Q: What does DD-PBE0 give for GeSn2SiO8 in Cmm2?
A: The calculated energy band gap is 4.0 eV.

Q: What does PBEsol give for Rb₄IrO₄ in C2/m (in the Cs₄IrO₄ lattice)?
A: The lowest ω_opt(Γ) (< 0 if imaginary) is 57.82 cm^-1.

Task: estimate the MS-PBEl result for BaMg2Zn in R3m (remark: doubtful: it includes the strain energy of another functional's geometry).
Answer: ΔH_f -0.1 eV/atom

Task: estimate the r2SCAN result for Cr₃PdN in Pm3̄m.
Answer: volume 11 Å³/atom

Q: What does PBEsol give for RbZn₂BO₃Cl₂ in R32?
A: The elastic stiffness c13 is 19.00 GPa, the elastic stiffness c33 is 26.81 GPa, the elastic stiffness c44 is 7.36 GPa, the ν_H is 0.312, the longitudinal wave velocity of the polycrystalline aggregate is 4.177 km s⁻¹ and the polycrystalline transverse sound velocity is 2.182 km s⁻¹.

Task: estimate the HSE06 result for Hf₃PtS₃Se₅ in P3m1.
Answer: electron effective mass 0.55 m_0

Task: estimate the PBEsol result for Na2CaSbH in P4/mmm.
Answer: electron effective mass 0.36 m_0

Q: What does PET-OMat-S+D3(BJ) (machine-learned potential) give for Al₃GaSe₈ in P1?
A: The volume is 25 Å³/atom.

Q: What does HSE06 give for Zr4InB2Se in P-6m2 (remark: doubtful: it includes the strain energy of another functional's geometry)?
A: The ΔH_f is -0.9 eV/atom.

Q: What does HSEsol give for Hf3TiCN3 in Pmmm?
A: The calculated energy band gap is 0.0 eV.

Task: estimate the r2SCAN result for Ta₂HfSi₃C₆ in P3m1.
Answer: volume 13 Å³/atom

Q: What does v2-sregTM give for Ag5Al in P4/mmm (-1.5% uniaxial strain along [100])?
A: The N(E) within ~0.2 eV of E_F is 0.286 states/eV per atom.

Q: What does r2SCAN give for L12 VPt₃ (uniaxial strain ε = -3% along [001])?
A: The lowest ω_opt(Γ) (< 0 if imaginary) is 105.9 cm^-1.

Q: What does AM05 give for Hf2W2N3 in Imm2?
A: The volume is 12 Å³/atom.

Task: estimate the PBEsol result for Ta₂NbMo₂Rh in I4/mmm.
Answer: B_0 243 GPa

Task: estimate the PBEsol result for HgZn₅Se₆ in P3m1 (remark: doubtful: the gap is so narrow that the bands may be inverted).
Answer: electron effective mass 0.05 m_0